Computed values

decomposition step of surface-bound cyclic C(CH2CH3)CH2CH2CH2CH2CH2 to cyclic C(CH2CH3)CH2CH2CH2CH2CH plus adsorbed H on Mo(110)
functional: RPBE//rev-vdW-DF2
activation barrier from the adsorbed reactant: 0.27 eV

H-transfer step from adsorbed CCOH to the Ru(10-15) surface, CCOH* → CCO* + H*
functional: optB88-vdW//rev-vdW-DF2
remark: the same calculation in rev-vdW-DF2 missed its lab check
activation barrier from the adsorbed reactant: 1.12 eV

reaction Rh(MeCp)* → Rh(cyclo[C(CH2)CHCHCHCH])* + H* on Rh(211)
functional: RPBE//rev-vdW-DF2
activation barrier from the adsorbed reactant: 0.66 eV